{"compound": "In-Zn-O in the amorphous phase (In:Zn at. ratio 2:1)", "system": "O atom (bonded to 4 In at 2.19 to 2.34 Å), defect-free quenched configuration #6", "method": "HSE06 on r²SCAN geometries", "remark": "such values missed their lab check; a learned potential made the glass", "¹⁷O quadrupole coupling C_Q (eQV_zz/h) [MHz]": 3.08}
{"compound": "In-Zn-O in the amorphous phase (In:Zn at. ratio 1:2)", "system": "O atom (bonded to 1 In and 3 Zn; 3.40 Å from the defect) at an O vacancy (charge +2; the missing O was bonded to 1 In and 3 Zn; nearest metals Zn at 2.5 Å, In at 2.8 Å, Zn at 2.9 Å, Zn at 3.0 Å and Zn at 3.1 Å)", "method": "LAK on r²SCAN geometries", "remark": "such values missed their lab check; a learned potential made the glass", "¹⁷O quadrupole coupling C_Q (eQV_zz/h) [MHz]": 1.76}
{"compound": "In-Zn-O in the amorphous phase (In:Zn at. ratio 1:1)", "system": "O atom (bonded to 2 In and 2 Zn at 2.02 to 2.17 Å), defect-free quenched configuration #5", "method": "HSE06 on r²SCAN geometries", "remark": "such values missed their lab check; a learned potential made the glass", "¹⁷O quadrupole coupling C_Q (eQV_zz/h) [MHz]": 2.21}
{"compound": "amorphous In-Ga-Zn oxide (In:Ga:Zn = 1:3:6)", "system": "O atom (bonded to 1 Ga and 3 Zn; 2.67 Å from the defect) at an O vacancy (charge 0; the missing O was bonded to 4 Zn; nearest metals Zn at 1.6 Å, Zn at 1.8 Å, Zn at 1.8 Å, Zn at 2.9 Å and Zn at 3.1 Å)", "method": "DFT (r2SCAN)", "remark": "such values missed their lab check; a learned potential made the glass", "¹⁷O quadrupole coupling C_Q (eQV_zz/h) [MHz]": -2.97, "η_Q": 0.69}
{"compound": "amorphous In-Ga-Zn-O (In:Ga:Zn = 1:2:1)", "system": "O atom (bonded to 1 In and 2 Ga; 2.84 Å from the defect) at interstitial H (charge -1; as H on metal; nearest metals Ga at 1.6 Å, Zn at 2.2 Å, Zn at 2.6 Å, Ga at 3.1 Å and Ga at 3.2 Å)", "method": "DFT (r2SCAN)", "remark": "such values missed their lab check; a learned potential made the glass; usually not the lowest form at this charge; includes a lasting rearrangement of the glass", "¹⁷O quadrupole coupling C_Q (eQV_zz/h) [MHz]": 5.07, "η_Q": 0.65}
{"compound": "amorphous In-Ga-Zn-O (In:Ga:Zn = 2:1:2)", "system": "O atom (bonded to 1 In, 1 Ga and 2 Zn at 1.87 to 2.19 Å), defect-free quenched configuration #7", "method": "HSE06 on r²SCAN geometries", "remark": "such values missed their lab check; a learned potential made the glass", "¹⁷O quadrupole coupling C_Q (eQV_zz/h) [MHz]": 2.25}
{"compound": "a-In2O3", "system": "O atom (bonded to 4 In; 2.66 Å from the defect) at an O vacancy (charge 0; the missing O was bonded to 4 In; nearest metals In at 1.8 Å, In at 1.9 Å, In at 2.2 Å, In at 2.9 Å and In at 3.5 Å)", "method": "LAK on r²SCAN geometries", "remark": "such values missed their lab check; a learned potential made the glass; it may ionize in a larger cell; the sign means little, as η is near 1", "¹⁷O quadrupole coupling C_Q (eQV_zz/h) [MHz]": 2.19}
{"compound": "Ga-Zn-O in the amorphous phase (Ga:Zn at. ratio 1:1)", "system": "O atom (bonded to 3 Ga; 3.11 Å from the defect) at interstitial H (charge -1; as a hydroxyl; nearest metals Ga at 2.5 Å, Zn at 2.6 Å, Zn at 2.7 Å, Ga at 2.7 Å and Ga at 3.6 Å)", "method": "HSE06 on r²SCAN geometries", "remark": "such values missed their lab check; a learned potential made the glass; metals trap two of the electrons; includes a lasting rearrangement of the glass", "¹⁷O quadrupole coupling C_Q (eQV_zz/h) [MHz]": 5.21}
{"compound": "amorphous In-Ga-Zn-O (In:Ga:Zn = 10:1:1)", "system": "O atom (neighbours Ga at 1.85 Å (which has 4 O), Zn at 1.96 Å (4 O), In at 2.17 Å (6 O), In at 2.43 Å (4 O); 3.01 Å from the defect) at an O vacancy with one H 2.5 Å away (charge -1; as H on metal; the missing O was bonded to 3 In and 1 Ga; the metals nearest to the vacant site are Ga at 1.6 Å, In at 2.1 Å, In at 2.2 Å, In at 2.4 Å and In at 3.6 Å)", "method": "LAK on r²SCAN geometries", "remark": "such values missed their lab check; a learned potential made the glass; the structure isn't a minimum in HSE06; metals trap two of the electrons, and in HSE06 such forms are almost never as stable as charge +1", "¹⁷O quadrupole coupling C_Q (eQV_zz/h) [MHz]": 1.90, "η_Q": 0.32}
{"compound": "amorphous In-Ga-Zn-O (In:Ga:Zn = 2:1:3)", "system": "O atom (bonded to 2 In and 2 Zn; 2.39 Å from the defect) at interstitial H (charge -1; as H on metal; nearest metals In at 1.8 Å, Zn at 2.4 Å, Zn at 2.5 Å, In at 2.8 Å and Zn at 3.0 Å)", "method": "HSE06 on r²SCAN geometries", "remark": "such values missed their lab check; a learned potential made the glass; usually not the lowest form at this charge", "¹⁷O quadrupole coupling C_Q (eQV_zz/h) [MHz]": 2.09}
{"compound": "amorphous In-Ga-Zn-O (In:Ga:Zn = 2:3:1)", "system": "O atom (bonded to 1 In and 2 Ga; 2.51 Å from the defect) at an O vacancy holding one H (charge -1; as H on metal; the missing O was bonded to 1 In and 2 Ga; nearest metals In at 1.8 Å, Ga at 1.8 Å, Ga at 2.4 Å, Zn at 2.8 Å and In at 2.9 Å)", "method": "LAK on r²SCAN geometries", "remark": "such values missed their lab check; a learned potential made the glass; metals trap two of the electrons, and in HSE06 such forms are almost never as stable as charge +1", "¹⁷O quadrupole coupling C_Q (eQV_zz/h) [MHz]": 4.31}
{"compound": "amorphous In-Zn oxide (In:Zn = 1:3)", "system": "O atom (bonded to 2 In and 2 Zn; 3.50 Å from the defect) at interstitial H (charge -1; as a hydroxyl; nearest metals In at 2.5 Å, Zn at 2.5 Å, Zn at 2.6 Å, Zn at 2.6 Å and Zn at 2.7 Å)", "method": "LAK on r²SCAN geometries", "remark": "such values missed their lab check; a learned potential made the glass; it may ionize in a larger cell; metals trap two of the electrons, and in HSE06 such forms are almost never as stable as charge +1; includes a lasting rearrangement of the glass", "¹⁷O quadrupole coupling C_Q (eQV_zz/h) [MHz]": -0.83}
{"compound": "amorphous In-Ga-Zn-O (In:Ga:Zn = 1:4:1)", "system": "O atom (bonded to 3 Ga and 1 Zn; 2.89 Å from the defect) at an O vacancy holding one H (charge +1; as H on metal; the missing O was bonded to 1 In, 2 Ga and 1 Zn; nearest metals Ga at 1.8 Å, In at 2.3 Å, Ga at 2.8 Å, Zn at 2.9 Å and Zn at 3.2 Å)", "method": "HSE06 on r²SCAN geometries", "remark": "such values missed their lab check; a learned potential made the glass", "¹⁷O quadrupole coupling C_Q (eQV_zz/h) [MHz]": -3.71}
{"compound": "Ga-Zn-O in the amorphous phase (Ga:Zn at. ratio 2:1)", "system": "O atom (bonded to 1 Ga and 2 Zn; 3.23 Å from the defect) at interstitial H (charge -1; as a hydroxyl; nearest metals Ga at 2.4 Å, Ga at 2.5 Å, Ga at 2.6 Å, Ga at 2.8 Å and Zn at 3.0 Å)", "method": "HSE06 on r²SCAN geometries", "remark": "such values missed their lab check; a learned potential made the glass; metals trap two of the electrons; includes a lasting rearrangement of the glass; the sign means little, as η is near 1", "¹⁷O quadrupole coupling C_Q (eQV_zz/h) [MHz]": -4.41}
{"compound": "amorphous In-Ga-Zn-O (In:Ga:Zn = 2:1:1)", "system": "O atom (bonded to 2 In, 1 Ga and 1 Zn; 2.80 Å from the defect) at an O vacancy with one H 2.2 Å away (charge -1; as H on metal; the missing O was bonded to 1 In and 2 Ga; the metals nearest to the vacant site are Ga at 1.0 Å, Ga at 1.8 Å, In at 2.7 Å, In at 3.0 Å and Zn at 3.4 Å)", "method": "DFT (r2SCAN)", "remark": "such values missed their lab check; a learned potential made the glass; metals trap two of the electrons, and in HSE06 such forms are almost never as stable as charge +1; the sign means little, as η is near 1", "¹⁷O quadrupole coupling C_Q (eQV_zz/h) [MHz]": -3.47, "η_Q": 0.96}
{"compound": "In-Ga-O in the amorphous phase (In:Ga at. ratio 1:2)", "system": "O atom (bonded to 1 In and 2 Ga; 3.96 Å from the defect) at an O vacancy (charge +2; the missing O was bonded to 3 Ga; nearest metals Ga at 2.2 Å, Ga at 2.6 Å, Ga at 2.6 Å, Ga at 3.1 Å and Ga at 3.2 Å)", "method": "LAK on r²SCAN geometries", "remark": "such values missed their lab check; a learned potential made the glass; includes a lasting rearrangement of the glass", "¹⁷O quadrupole coupling C_Q (eQV_zz/h) [MHz]": 4.66}